8H-SiC (space group P63mc), -1.5% uniaxial strain along [0001] by PBEsol → effective mass of electrons 0.38 m₀; vs lab value: unstrained SiC (phase not stated): electron mass 0.6 m_e
Ga$_2$AlPAs$_2$ (space group #6), +2% (001) biaxial strain, out-of-plane dimension fixed by PBE+D3(BJ) → effective mass of electrons 0.06 m₀
ordered Sn$_{0.25}$Si$_{0.75}$C (space group #38), uniaxial strain ∥ [100]: +1.6% by r2SCAN → effective mass of electrons 0.29 m₀
ZrO2 (space group P42/nmc), at 8 GPa by LDA → effective mass of electrons 0.72 m₀
Mg$_2$ZnO$_3$ (space group #187), +1% (0001) biaxial strain, out-of-plane dimension fixed by LDA → effective mass of electrons 0.28 m₀
Zn2NI (space group P3m1) by vdW-DF-cx (remark: doubtful: the gap is so narrow that the bands may be inverted) → effective mass of electrons 0.06 m₀
ordered Mg$_{0.5}$Zn$_{0.5}$Al$_2$O$_4$ (space group #216), under 20 GPa pressure by PBE → effective mass of electrons 0.39 m₀
TlBr (space group F-43m), on the lattice of TlCl by r2SCAN → effective mass of electrons 0.62 m₀; vs lab value: unstrained TlBr (phase not stated): electron mass 0.525 m_e (polaron mass, at 5 K or lower, cyclotron resonance)
gallium(II) selenide (GaSe) (space group #12) by TASK → effective mass of electrons 0.31 m₀; vs lab value: GaSe (phase not stated): electron mass 1.6 m_e (along c, indirect-gap conduction band minimum)
cerussite (lead carbonate) (space group #62), constrained to the CaCO$_3$ lattice by PBE → effective mass of electrons 0.47 m₀
matlockite-type BaFCl (space group #129), under 2 GPa pressure by r2SCAN → effective mass of electrons 0.54 m₀
CuSbSe2O8 (space group Pm) by PBEsol (remark: doubtful: the gap is so narrow that the bands may be inverted) → effective mass of electrons 1.27 m₀
β-silicon nitride (space group #176), (10$\bar{1}$0) plane strained biaxially by +2% by r2SCAN → effective mass of electrons 0.50 m₀; vs lab value: Si3N4 (amorphous): electron mass 0.5 m_e (film, approximate value)
SiGe5N8 (space group Pm), +2.4% uniaxial strain along [010], other dimensions held by PBE → effective mass of electrons 0.26 m₀
ScGaO$_3$ (space group #194), (0001) plane strained biaxially by +2% by PBE → effective mass of electrons 0.36 m₀
silver tantalate (AgTaO$_3$) (space group #167), uniaxial strain ∥ [0001]: -0.75% by LDA → effective mass of electrons 0.44 m₀
ordered GeZr$_{0.5}$Ti$_{0.5}$O$_3$ (space group #107) by mBJ → effective mass of electrons 0.49 m₀
Ca3BiPO8 (space group R3m) by PBE → effective mass of electrons 0.29 m₀
Ca$_2$Mg$_4$AsBi$_3$ (space group #8), uniaxial strain ∥ [001]: -1.2% by SCAN → effective mass of electrons 0.07 m₀
BaPbTi$_2$O$_6$ (space group #38), constrained to the BaPbSn$_2$O$_6$ lattice by PBE → effective mass of electrons 1.27 m₀
Tl2BiAsSnS6 (space group P3) by LDA → effective mass of electrons 0.55 m₀
RbPb$_2$I$_5$ (space group #140), under 4 GPa pressure by PBEsol+D3 → effective mass of electrons 0.33 m₀
ordered Mg$_{0.25}$Zn$_{0.75}$O (space group #9) by r2SCAN → effective mass of electrons 0.25 m₀
CsPbBr3 (space group Amm2), +2.4% uniaxial strain along [010] by PBEsol (remark: doubtful: the result may have an error that comes from the set-up or the analysis) → effective mass of electrons 0.26 m₀